Relaxed structures from a DFT study of interstitial C near the interface of Al2O3 on 4H-SiC(0001)

They can include metastable forms and reference structures, such as a clean host or a free molecule. Learned potentials proposed many of the starting structures, and made any amorphous part.

A periodic cell (Al50C76H4O81Si75, charge -1, net moment 1 μB), relaxed in HSE06:
286
Lattice="11.0974 0 0 -0.4268 11.0892 0 0.2194 0.2714 24.2736" pbc="T T T"
C 8.124 0.937 0.153
C 7.292 3.907 0.208
C 0.306 8.35 0.165
C 8.602 9.088 0.241
C 5.532 9.775 0.241
C 0.036 0.204 0.284
C 5.12 1.653 0.29
C 10.304 3.19 0.26
C 1.273 5.357 0.345
C 2.542 10.568 0.317
C 2.107 2.371 0.43
C 9.465 6.099 0.417
C 6.553 6.828 0.412
Si 5.528 3.454 0.717
Si 6.423 0.408 0.837
Si 8.564 2.668 0.807
Si 1.607 7.18 0.764
Si 6.874 8.59 0.832
Si 3.846 9.254 0.845
Si 8.967 10.824 0.841
Si 2.579 4.116 0.909
Si 7.767 5.574 0.94
Si 0.826 10.003 0.897
Si 3.45 1.168 0.986
Si 0.393 1.935 0.957
Si 10.696 4.865 1.046
Si 9.828 7.844 0.958
C 5.265 6.465 1.158
C 4.891 6.391 2.644
C 6.455 0.44 2.738
C 8.592 2.655 2.735
C 5.582 3.423 2.679
C 1.759 7.095 2.694
C 6.925 8.604 2.744
C 3.887 9.284 2.743
C 9.028 10.813 2.744
C 3.47 1.17 2.827
C 0.475 1.922 2.82
C 2.646 4.145 2.772
C 7.774 5.588 2.817
C 9.874 7.837 2.821
C 0.901 10.037 2.778
C 10.736 4.865 2.874
Si 6.87 2.178 3.341
Si 3.106 5.897 3.296
Si 1.754 0.672 3.415
Si 9.857 1.435 3.411
Si 3.923 2.915 3.401
Si 0.937 3.646 3.439
Si 9.022 4.357 3.444
Si 6.064 5.109 3.387
Si 0.076 6.608 3.421
Si 8.166 7.336 3.41
Si 5.221 8.1 3.371
Si 2.19 8.799 3.384
Si 10.29 9.566 3.408
Si 7.322 10.314 3.381
Si 4.333 11.012 3.388
C 3.083 5.871 5.231
C 1.769 0.674 5.294
C 9.873 1.427 5.301
C 6.882 2.164 5.26
C 3.918 2.902 5.293
C 0.942 3.64 5.316
C 9.035 4.365 5.326
C 6.044 5.109 5.285
C 0.078 6.598 5.304
C 8.17 7.331 5.299
C 5.195 8.072 5.272
C 2.199 8.803 5.279
C 10.3 9.561 5.291
C 7.321 10.296 5.276
C 4.333 11.019 5.279
Si 6.464 0.432 5.897
Si 3.483 1.171 5.903
Si 0.497 1.911 5.915
Si 8.584 2.646 5.924
Si 5.621 3.394 5.922
Si 2.651 4.146 5.913
Si 10.75 4.87 5.933
Si 7.75 5.603 5.924
Si 4.774 6.345 5.907
Si 1.791 7.078 5.908
Si 9.88 7.828 5.909
Si 6.894 8.568 5.911
Si 3.911 9.295 5.903
Si 0.918 10.035 5.902
Si 9.02 10.789 5.912
C 6.46 0.42 7.785
C 3.484 1.169 7.786
C 0.503 1.904 7.792
C 8.585 2.639 7.81
C 5.626 3.389 7.814
C 2.645 4.133 7.816
C 10.752 4.863 7.817
C 7.757 5.601 7.805
C 4.767 6.33 7.803
C 1.785 7.064 7.801
C 9.882 7.822 7.783
C 6.889 8.557 7.795
C 3.91 9.293 7.79
C 0.922 10.028 7.776
C 9.02 10.779 7.789
Si 11.164 0.171 8.396
Si 8.155 0.905 8.428
Si 5.194 1.659 8.425
Si 2.213 2.403 8.432
Si 10.306 3.127 8.407
Si 9.465 6.102 8.435
Si 6.476 6.827 8.442
Si 3.49 7.566 8.431
Si 0.492 8.302 8.411
Si 8.597 9.049 8.419
Si 5.615 9.784 8.441
Si 2.627 10.529 8.405
Si 7.325 3.892 8.466
Si 4.349 4.607 8.476
Si 1.364 5.347 8.478
C 11.158 0.161 10.271
C 8.137 0.889 10.328
C 5.19 1.652 10.295
C 2.216 2.391 10.344
C 10.301 3.107 10.272
C 9.484 6.109 10.309
C 6.483 6.812 10.318
C 3.487 7.56 10.313
C 0.49 8.305 10.287
C 8.591 9.048 10.292
C 5.608 9.77 10.348
C 2.621 10.526 10.287
C 7.341 3.896 10.384
C 4.355 4.582 10.399
C 1.369 5.333 10.415
Si 3.497 1.145 10.91
Si 0.487 1.883 10.87
Si 8.602 2.612 10.86
Si 10.716 4.832 10.939
Si 9.883 7.837 10.924
Si 3.895 9.284 10.911
Si 0.91 10.029 10.876
Si 9.02 10.76 10.882
Si 6.416 0.402 10.977
Si 5.648 3.338 11.018
Si 2.654 4.088 11.028
Si 7.8 5.65 11.015
Si 4.782 6.339 10.954
Si 1.776 7.099 10.957
Si 6.894 8.527 10.975
H 0.469 1.837 12.349
H 4.766 6.363 12.437
O 8.573 2.501 12.533
O 10.582 4.657 12.514
O 0.88 9.947 12.53
O 9.132 10.802 12.526
O 6.227 0.46 12.616
O 3.573 1.104 12.566
O 7.986 5.828 12.633
O 1.815 7.285 12.563
O 9.78 7.996 12.574
O 6.947 8.399 12.571
O 3.754 9.394 12.558
O 5.725 3.142 12.652
O 2.765 3.932 12.722
Al 2.046 8.802 13.426
Al 8.117 7.481 13.521
Al 7.034 2.364 13.602
Al 10.149 9.501 13.65
Al 4.33 10.909 13.596
Al 9.412 4.051 13.656
Al 9.579 1.038 13.792
Al 3.53 2.397 13.863
Al 2.7 4.995 14.214
O 10.298 2.592 14.282
O 7.763 3.766 14.537
O 10.456 11.136 14.503
O 7.94 1.014 14.559
O 8.731 8.917 14.595
O 2.783 10.106 14.594
O 4.74 1.38 14.74
O 2.025 1.598 14.725
O 0.552 8.927 14.679
O 3.1 6.577 14.756
Al 1.088 10.893 14.887
O 3.841 3.836 14.984
O 1.234 4.333 15.043
O 9.772 5.231 14.983
O 5.302 10.131 15.059
Al 0.679 2.634 15.182
O 7.67 6.829 15.214
Al 8.008 5.134 15.646
Al 6.682 11.076 15.709
Al 0.121 5.401 15.929
Al 3.942 9.393 16.017
Al 8.222 8.35 16.203
O 0.957 6.813 16.432
Al 2.884 6.941 16.434
Al 4.681 1.187 16.503
Al 0.464 8.545 16.489
Al 4.39 4.1 16.644
O 2.359 8.675 16.713
O 0.788 10.586 16.666
O 6.411 1.263 16.825
O 0.082 2.198 16.811
O 6.164 4.216 16.819
O 4.578 7.799 16.833
O 7.426 9.943 16.859
O 9.807 8.477 17.093
O 3.657 10.768 17.123
O 8.851 4.958 17.245
O 3.217 5.33 17.312
O 4.099 2.527 17.514
O 0.262 4.653 17.579
Al 0.553 0.769 17.74
Al 6.874 2.803 17.67
Al 10.041 3.453 17.744
O 7.362 7.367 17.712
O 8.583 2.453 17.91
Al 2.12 10.117 17.941
Al 5.679 7.616 18.197
Al 8.66 6.332 18.337
Al 1.82 4.964 18.386
O 2.154 0.745 18.609
Al 7.167 10.134 18.622
O 0.667 8.984 18.687
O 9.894 11.142 18.662
Al 9.975 8.991 18.939
O 5.663 9.265 18.962
O 2.18 3.365 19.128
Al 3.411 1.95 19.199
O 7.554 0.672 19.347
Al 9.237 1.346 19.322
O 10.485 2.679 19.343
O 9.844 7.148 19.344
O 2.987 9.278 19.274
O 6.25 3.218 19.395
O 1.663 6.314 19.513
O 5.384 6.338 19.559
O 8.276 9.242 19.604
O 4.873 0.81 19.653
O 8.223 5.357 19.727
Al 4.375 10.123 19.828
Al 6.58 4.91 19.998
Al 1.711 8.2 19.967
Al 0.888 2.815 20.19
Al 6.377 1.608 20.39
Al 9.551 6.198 20.878
O 1.075 1.223 20.953
Al 4.286 6.433 21.003
O 10.181 9.507 21.02
O 9.401 0.95 21.235
O 3.468 2.229 21.198
O 0.734 4.186 21.233
O 3.346 4.987 21.259
Al 1.621 5.853 21.341
O 2.835 7.411 21.286
Al 8.453 8.953 21.406
O 1.398 9.266 21.538
O 4.323 9.643 21.524
Al 10.472 11.202 21.538
O 0.067 6.915 21.598
O 7.419 2.7 21.66
O 6.604 5.263 21.736
O 6.651 0.442 21.826
O 8.483 7.208 21.81
O 9.419 4.741 22.034
O 6.799 8.83 22.002
Al 2.307 1.124 22.256
Al 8.115 1.262 22.443
Al 3.545 3.66 22.373
Al -0.014 8.567 22.431
Al 2.916 8.979 22.418
Al 7.773 4.202 22.517
O 5.049 6.943 22.503
Al 6.848 7.071 22.575
Al 5.695 10.037 22.553
Al 10.95 4.257 22.773
O 0.543 0.499 23.123
O 9.22 9.421 23.105
O 2.776 10.877 23.108
O 2.335 2.617 23.246
O 1.308 5.329 23.201
H 5.298 1.826 23.47
H 9.697 6.382 23.602
Si 4.412 6.532 24.02
C 4.279 4.63 24.069
C 3.333 8.051 24.184

A periodic cell (Al50C76H4O81Si75, charge -2), relaxed in HSE06:
286
Lattice="11.0974 0 0 -0.4268 11.0892 0 0.2194 0.2714 24.2736" pbc="T T T"
C 8.129 0.947 0.154
C 7.318 3.923 0.196
C 0.335 8.35 0.169
C 8.607 9.082 0.239
C 0.035 0.198 0.291
C 5.14 1.752 0.329
C 10.309 3.192 0.264
C 1.273 5.363 0.344
C 5.535 9.816 0.251
C 2.555 10.582 0.325
C 2.1 2.366 0.421
C 9.467 6.102 0.427
C 6.545 6.842 0.374
Si 6.41 0.464 0.839
Si 8.56 2.685 0.801
Si 5.52 3.688 0.77
Si 1.642 7.176 0.773
Si 6.855 8.586 0.817
Si 8.962 10.823 0.84
Si 2.581 4.115 0.876
Si 7.734 5.596 0.932
Si 3.86 9.274 0.855
Si 0.841 10.009 0.902
Si 3.48 1.201 0.976
Si 0.393 1.936 0.956
Si 10.696 4.874 1.045
Si 9.842 7.841 0.956
C 5.376 6.064 1.187
C 6.458 0.452 2.745
C 8.591 2.662 2.736
C 5.587 3.43 2.727
C 4.88 6.379 2.668
C 1.765 7.096 2.703
C 6.922 8.605 2.737
C 9.026 10.815 2.745
C 3.471 1.18 2.827
C 0.474 1.924 2.821
C 2.651 4.146 2.757
C 7.774 5.599 2.819
C 9.879 7.843 2.821
C 3.89 9.3 2.75
C 0.905 10.041 2.784
C 10.738 4.87 2.876
Si 6.865 2.19 3.345
Si 3.119 5.894 3.296
Si 5.213 8.085 3.349
Si 1.761 0.679 3.41
Si 9.853 1.441 3.406
Si 3.93 2.922 3.402
Si 0.943 3.651 3.429
Si 9.018 4.368 3.436
Si 6.056 5.122 3.384
Si 0.08 6.611 3.418
Si 8.165 7.338 3.401
Si 2.197 8.802 3.382
Si 10.291 9.57 3.404
Si 7.316 10.316 3.373
Si 4.336 11.024 3.386
C 3.084 5.868 5.238
C 1.772 0.676 5.295
C 9.875 1.429 5.301
C 6.888 2.164 5.271
C 3.917 2.906 5.302
C 0.945 3.642 5.314
C 9.037 4.368 5.326
C 6.055 5.11 5.301
C 0.08 6.601 5.305
C 8.172 7.335 5.298
C 5.196 8.071 5.266
C 2.201 8.805 5.282
C 10.302 9.564 5.292
C 7.321 10.297 5.275
C 4.335 11.023 5.282
Si 6.467 0.435 5.894
Si 3.485 1.175 5.901
Si 0.499 1.913 5.909
Si 8.586 2.65 5.922
Si 5.626 3.399 5.92
Si 2.653 4.147 5.914
Si 10.752 4.872 5.926
Si 7.751 5.606 5.923
Si 4.78 6.343 5.902
Si 1.794 7.078 5.905
Si 9.881 7.831 5.904
Si 6.893 8.568 5.903
Si 3.916 9.295 5.897
Si 0.92 10.037 5.898
Si 9.019 10.79 5.906
C 6.461 0.421 7.788
C 3.485 1.17 7.79
C 0.505 1.906 7.792
C 8.588 2.641 7.813
C 5.627 3.389 7.82
C 2.645 4.134 7.821
C 10.755 4.864 7.817
C 7.762 5.604 7.81
C 4.768 6.332 7.807
C 1.786 7.066 7.804
C 9.884 7.824 7.783
C 6.89 8.558 7.794
C 3.912 9.294 7.79
C 0.924 10.03 7.777
C 9.021 10.78 7.788
Si 11.165 0.173 8.392
Si 8.156 0.907 8.425
Si 5.196 1.661 8.425
Si 2.215 2.405 8.431
Si 10.309 3.129 8.404
Si 9.467 6.103 8.434
Si 6.478 6.827 8.439
Si 3.493 7.567 8.43
Si 0.494 8.303 8.408
Si 8.597 9.049 8.415
Si 5.616 9.785 8.438
Si 2.629 10.53 8.402
Si 7.326 3.894 8.465
Si 4.351 4.608 8.475
Si 1.366 5.349 8.477
C 11.158 0.163 10.27
C 8.138 0.89 10.329
C 5.191 1.652 10.298
C 2.216 2.392 10.346
C 10.303 3.109 10.273
C 9.487 6.11 10.311
C 6.484 6.813 10.319
C 3.488 7.562 10.315
C 0.491 8.306 10.287
C 8.591 9.049 10.292
C 5.609 9.77 10.35
C 2.621 10.527 10.288
C 7.343 3.897 10.387
C 4.356 4.583 10.404
C 1.37 5.335 10.418
Si 3.498 1.146 10.91
Si 0.487 1.883 10.868
Si 8.604 2.612 10.857
Si 10.719 4.833 10.938
Si 9.884 7.838 10.922
Si 3.895 9.285 10.911
Si 0.91 10.031 10.873
Si 9.021 10.761 10.88
Si 6.416 0.403 10.978
Si 5.649 3.339 11.018
Si 2.655 4.089 11.03
Si 7.802 5.651 11.013
Si 4.783 6.34 10.954
Si 1.777 7.101 10.957
Si 6.895 8.528 10.974
H 0.466 1.836 12.348
H 4.769 6.365 12.437
O 8.576 2.499 12.533
O 10.585 4.654 12.514
O 0.878 9.95 12.529
O 9.132 10.802 12.525
O 6.227 0.46 12.619
O 3.572 1.103 12.568
O 7.989 5.829 12.634
O 1.816 7.289 12.565
O 9.78 7.997 12.574
O 6.949 8.4 12.571
O 3.753 9.396 12.559
O 5.728 3.142 12.654
O 2.763 3.93 12.726
Al 2.043 8.808 13.423
Al 8.118 7.482 13.52
Al 7.036 2.362 13.6
Al 10.147 9.501 13.65
Al 4.328 10.909 13.598
Al 9.413 4.051 13.653
Al 9.577 1.038 13.79
Al 3.524 2.391 13.868
Al 2.696 4.988 14.221
O 10.295 2.591 14.286
O 7.764 3.767 14.534
O 10.453 11.137 14.504
O 7.938 1.012 14.559
O 8.729 8.916 14.596
O 2.779 10.105 14.595
O 4.732 1.374 14.745
O 2.019 1.595 14.727
O 0.55 8.93 14.68
O 3.1 6.568 14.762
Al 1.084 10.889 14.893
O 3.835 3.828 14.99
O 1.228 4.329 15.048
O 9.771 5.234 14.977
O 5.299 10.126 15.059
Al 0.675 2.63 15.189
O 7.669 6.829 15.211
Al 8.01 5.135 15.641
Al 6.677 11.075 15.711
Al 0.114 5.398 15.935
Al 3.94 9.387 16.021
Al 8.22 8.351 16.207
O 0.951 6.812 16.427
Al 2.879 6.935 16.44
Al 4.675 1.183 16.51
Al 0.46 8.545 16.495
Al 4.383 4.093 16.653
O 2.357 8.67 16.713
O 0.785 10.582 16.669
O 6.406 1.261 16.823
O 0.081 2.194 16.816
O 6.157 4.208 16.816
O 4.575 7.794 16.837
O 7.422 9.942 16.858
O 9.806 8.48 17.093
O 3.652 10.762 17.122
O 8.851 4.96 17.237
O 3.208 5.323 17.315
O 4.091 2.52 17.519
O 0.256 4.652 17.582
Al 0.551 0.764 17.748
Al 6.869 2.8 17.674
O 7.358 7.366 17.707
Al 10.038 3.45 17.753
O 8.579 2.454 17.91
Al 2.119 10.108 17.95
Al 5.674 7.609 18.206
Al 8.655 6.33 18.336
Al 1.814 4.957 18.399
O 2.151 0.732 18.612
Al 7.163 10.131 18.624
O 0.669 8.98 18.689
O 9.886 11.139 18.657
Al 9.977 8.989 18.951
O 5.659 9.262 18.962
O 2.159 3.349 19.117
Al 3.4 1.939 19.215
O 7.548 0.671 19.34
Al 9.232 1.34 19.331
O 10.479 2.674 19.349
O 9.84 7.145 19.336
O 2.989 9.269 19.28
O 6.241 3.214 19.39
O 1.654 6.316 19.51
O 5.381 6.331 19.555
O 8.275 9.242 19.602
O 4.873 0.803 19.653
O 8.223 5.347 19.715
Al 4.375 10.115 19.845
Al 6.581 4.903 20.002
Al 1.711 8.195 19.986
Al 0.883 2.802 20.204
Al 6.376 1.608 20.395
Al 9.551 6.199 20.877
O 1.051 1.203 20.951
Al 4.288 6.406 21.017
O 10.189 9.501 21.007
O 9.383 0.933 21.236
O 3.424 2.206 21.173
O 0.733 4.179 21.237
O 3.331 4.963 21.207
Al 1.622 5.848 21.345
O 2.836 7.392 21.298
Al 8.455 8.956 21.409
O 4.325 9.632 21.534
O 7.43 2.705 21.641
O 0.066 6.922 21.585
O 1.414 9.254 21.553
Al 10.452 11.191 21.553
O 6.606 5.259 21.728
O 6.638 0.454 21.825
O 8.471 7.211 21.787
O 9.421 4.745 22.022
O 6.806 8.855 22.01
Al 2.283 1.093 22.263
Al 3.501 3.643 22.349
Al -0.007 8.565 22.442
Al 2.934 8.952 22.449
Al 8.102 1.272 22.453
Al 7.773 4.205 22.523
O 5.055 6.937 22.494
Al 6.846 7.084 22.579
Al 5.69 10.051 22.57
Al 10.945 4.263 22.78
O 0.537 0.479 23.127
O 9.241 9.409 23.098
O 2.777 10.865 23.112
O 2.301 2.591 23.234
O 1.296 5.345 23.196
H 5.328 1.954 23.504
H 9.69 6.382 23.611
C 4.22 4.608 23.974
Si 4.482 6.484 24.054
C 3.406 8.031 24.232

A periodic cell (Al50C76H4O81Si75, charge -2, net moment 2 μB), relaxed in HSE06:
286
Lattice="11.0974 0 0 -0.4268 11.0892 0 0.2194 0.2714 24.2736" pbc="T T T"
C 8.151 0.94 0.144
C 6.508 6.814 0.084
C 7.312 3.887 0.189
C 0.382 8.334 0.181
C 8.631 9.062 0.229
C 5.558 9.796 0.224
C 0.07 0.219 0.285
C 5.147 1.643 0.305
C 10.331 3.204 0.256
C 1.314 5.378 0.342
C 2.564 10.597 0.326
C 2.172 2.444 0.437
C 9.441 6.105 0.419
Si 5.553 3.442 0.699
Si 6.842 8.516 0.732
Si 6.45 0.406 0.833
Si 8.587 2.675 0.796
Si 7.672 5.607 0.849
Si 1.739 7.172 0.763
Si 3.874 9.286 0.837
Si 8.986 10.813 0.821
Si 0.442 1.966 0.945
Si 2.708 4.223 0.906
Si 0.857 10.004 0.896
Si 3.469 1.194 0.994
Si 10.716 4.889 1.04
Si 9.869 7.834 0.954
C 4.408 6.1 1.643
C 6.453 0.429 2.74
C 8.583 2.651 2.729
C 5.572 3.412 2.693
C 1.751 7.09 2.732
C 6.884 8.556 2.696
C 9.015 10.795 2.733
C 3.464 1.171 2.841
C 0.466 1.913 2.815
C 2.623 4.135 2.81
C 7.708 5.597 2.771
C 9.858 7.83 2.822
C 3.88 9.287 2.752
C 0.898 10.032 2.786
C 10.718 4.868 2.875
C 4.742 6.346 2.98
Si 6.861 2.168 3.339
Si 1.747 0.668 3.415
Si 9.844 1.424 3.395
Si 3.905 2.915 3.419
Si 0.917 3.632 3.439
Si 8.987 4.369 3.41
Si 6.037 5.08 3.441
Si 2.996 5.86 3.45
Si 0.059 6.611 3.424
Si 8.135 7.322 3.388
Si 5.186 8.102 3.411
Si 2.183 8.79 3.396
Si 10.281 9.557 3.401
Si 7.304 10.278 3.35
Si 4.325 11.009 3.391
C 1.754 0.666 5.301
C 9.855 1.414 5.294
C 6.867 2.15 5.266
C 3.899 2.897 5.319
C 0.913 3.625 5.327
C 9.008 4.363 5.31
C 6.032 5.088 5.332
C 3.011 5.843 5.348
C 0.052 6.593 5.315
C 8.146 7.319 5.293
C 5.177 8.068 5.309
C 2.184 8.791 5.3
C 10.285 9.551 5.292
C 7.303 10.273 5.263
C 4.317 11.011 5.289
Si 6.451 0.417 5.891
Si 3.466 1.162 5.91
Si 0.475 1.897 5.915
Si 8.567 2.64 5.913
Si 5.606 3.376 5.942
Si 10.725 4.862 5.928
Si 7.733 5.594 5.934
Si 4.741 6.328 5.929
Si 9.855 7.82 5.907
Si 6.877 8.555 5.919
Si 3.893 9.289 5.921
Si 0.902 10.026 5.905
Si 9 10.775 5.901
Si 2.613 4.12 5.958
Si 1.75 7.073 5.953
C 6.446 0.407 7.787
C 3.466 1.157 7.799
C 0.484 1.892 7.798
C 8.569 2.631 7.808
C 5.609 3.373 7.834
C 10.733 4.854 7.821
C 7.744 5.594 7.818
C 4.748 6.319 7.827
C 1.756 7.063 7.838
C 9.862 7.815 7.787
C 6.875 8.547 7.806
C 3.892 9.284 7.808
C 0.903 10.02 7.785
C 9.001 10.769 7.786
C 2.621 4.111 7.853
Si 11.144 0.162 8.396
Si 8.14 0.897 8.424
Si 5.178 1.645 8.432
Si 2.193 2.385 8.45
Si 10.29 3.118 8.406
Si 9.449 6.095 8.44
Si 3.471 7.557 8.448
Si 0.468 8.298 8.425
Si 8.579 9.04 8.423
Si 5.599 9.774 8.447
Si 2.608 10.519 8.414
Si 7.31 3.882 8.471
Si 4.331 4.593 8.491
Si 1.343 5.337 8.493
Si 6.46 6.816 8.452
C 11.141 0.153 10.272
C 8.124 0.881 10.327
C 5.175 1.64 10.303
C 10.287 3.1 10.273
C 9.472 6.102 10.315
C 6.469 6.804 10.329
C 3.472 7.551 10.329
C 0.471 8.3 10.3
C 8.576 9.041 10.298
C 2.605 10.517 10.297
C 2.198 2.377 10.362
C 7.328 3.887 10.391
C 4.34 4.571 10.414
C 1.354 5.325 10.428
C 5.595 9.761 10.355
Si 3.484 1.134 10.919
Si 0.467 1.872 10.875
Si 8.59 2.603 10.86
Si 10.703 4.824 10.941
Si 9.868 7.83 10.93
Si 3.882 9.276 10.918
Si 0.894 10.024 10.88
Si 9.006 10.753 10.885
Si 6.405 0.394 10.98
Si 5.635 3.328 11.023
Si 2.639 4.078 11.037
Si 7.788 5.643 11.019
Si 4.768 6.329 10.965
Si 1.759 7.094 10.967
Si 6.881 8.519 10.981
H 0.437 1.824 12.354
H 4.755 6.352 12.449
O 8.569 2.49 12.533
O 10.575 4.645 12.515
O 0.868 9.948 12.535
O 9.124 10.798 12.528
O 6.223 0.456 12.62
O 3.57 1.096 12.575
O 7.977 5.824 12.637
O 1.798 7.285 12.573
O 9.771 7.989 12.579
O 6.937 8.394 12.577
O 3.746 9.388 12.563
O 5.714 3.132 12.659
O 2.757 3.924 12.73
Al 2.04 8.804 13.43
Al 8.113 7.479 13.522
Al 7.03 2.355 13.602
Al 4.324 10.908 13.6
Al 9.409 4.049 13.659
Al 10.148 9.5 13.652
Al 9.579 1.038 13.789
Al 3.533 2.397 13.866
Al 2.699 4.993 14.219
O 10.294 2.591 14.288
O 7.761 3.762 14.529
O 10.455 11.137 14.5
O 7.94 1.011 14.555
O 8.725 8.919 14.589
O 2.781 10.113 14.591
O 4.741 1.38 14.745
O 2.023 1.604 14.718
O 3.108 6.576 14.75
O 0.554 8.93 14.678
Al 1.089 10.9 14.886
O 3.845 3.837 14.983
O 1.23 4.338 15.04
O 9.77 5.239 14.97
O 5.304 10.126 15.048
Al 0.68 2.64 15.181
O 7.668 6.827 15.207
Al 7.997 5.13 15.64
Al 6.681 11.072 15.701
Al 0.114 5.404 15.93
Al 3.951 9.39 16.013
Al 8.229 8.354 16.2
O 0.963 6.814 16.418
Al 2.893 6.94 16.429
Al 4.686 1.19 16.511
Al 0.48 8.547 16.486
Al 4.401 4.103 16.642
O 2.371 8.673 16.7
O 0.807 10.597 16.66
O 6.419 1.262 16.817
O 0.1 2.209 16.811
O 6.182 4.216 16.796
O 4.591 7.798 16.816
O 7.431 9.945 16.844
O 9.825 8.497 17.065
O 3.669 10.764 17.114
O 8.864 4.952 17.221
O 3.223 5.329 17.3
O 4.108 2.535 17.511
O 0.269 4.658 17.578
Al 0.58 0.783 17.741
Al 6.891 2.801 17.659
Al 10.05 3.456 17.749
O 7.382 7.368 17.694
O 8.597 2.449 17.899
Al 2.134 10.117 17.94
Al 5.694 7.61 18.182
Al 8.679 6.326 18.314
Al 1.829 4.969 18.388
O 2.178 0.746 18.607
Al 7.18 10.141 18.609
O 9.92 11.164 18.648
O 0.69 8.99 18.669
Al 10.003 8.991 18.908
O 5.68 9.264 18.942
O 2.184 3.368 19.124
Al 3.427 1.957 19.215
O 7.569 0.672 19.347
Al 9.254 1.345 19.327
O 10.491 2.69 19.35
O 9.889 7.137 19.282
O 3.003 9.273 19.264
O 6.259 3.218 19.366
O 1.678 6.321 19.5
O 5.39 6.319 19.5
O 8.323 9.261 19.548
O 4.896 0.814 19.616
O 8.256 5.335 19.687
Al 4.391 10.128 19.809
Al 6.603 4.91 19.961
Al 1.718 8.21 19.983
Al 0.894 2.844 20.2
Al 6.387 1.625 20.381
Al 9.596 6.213 20.835
O 1.116 1.261 20.959
Al 4.285 6.431 20.968
O 10.232 9.541 20.989
O 9.421 0.927 21.235
O 3.527 2.241 21.183
O 0.722 4.221 21.223
O 3.347 4.986 21.234
Al 1.645 5.867 21.349
O 2.829 7.411 21.275
Al 8.513 9.014 21.357
O 4.335 9.687 21.503
Al 10.523 11.224 21.533
O 7.489 2.729 21.611
O 0.087 6.951 21.568
O 8.483 7.262 21.634
O 1.437 9.286 21.559
O 6.622 5.268 21.68
O 6.627 0.519 21.84
O 6.864 8.965 21.922
O 9.429 4.798 22.035
Al 2.36 1.164 22.266
O 5.096 7.054 22.341
Al 8.13 1.291 22.434
Al 3.648 3.689 22.369
Al 6.871 7.144 22.383
Al 0.017 8.587 22.449
Al 2.976 8.959 22.423
Al 7.78 4.232 22.497
Al 5.704 10.081 22.534
Al 10.957 4.298 22.777
O 0.574 0.519 23.122
O 9.296 9.357 23.091
O 2.81 10.914 23.119
O 2.405 2.668 23.242
O 1.31 5.368 23.197
H 5.312 1.812 23.487
H 9.691 6.407 23.602
C 4.43 4.672 24.008
Si 4.832 6.633 24.117
C 3.496 8.062 24.183
